First-principles data

Calculations on an ordered monolayer of the thiol C6HF5S (R-SH → RS* + H*, R = pentafluorophenyl, H* on a surface anion) on clean monoclinic HfO₂(001) (2-molecule cell, 2.53 molecules/nm²) with BEEF-vdW on rev-vdW-DF2 geometries (remark: this kind of calculation missed its lab check; such changes were mostly too negative; the surface may rebuild to a lower form; includes a rearrangement of the surface) yield a change in work function on coating (the step in the vacuum level, with no band bending) of 0.66 eV.